## Al6P5As (P-4m2), -1.6% uniaxial strain along [001]
PET-MAD-S 1.6 (machine-learned potential) results
average κ_L at 300 K: 57.24 W m-1 K-1
in-plane (⊥ c) lattice thermal conductivity at 300 K: 67.12 W m-1 K-1
c-axis lattice thermal conductivity at 300 K: 37.49 W m-1 K-1
isotropic average of the lattice thermal conductivity tensor at 300 K in the absence of isotopic disorder: 57.24 W m-1 K-1

## LaPdGe2Si (I4mm), +1% biaxial strain in the (100) plane
r2SCAN results
lowest Γ-point phonon frequency excluding acoustic modes (imaginary reported as negative): 89.96 cm-1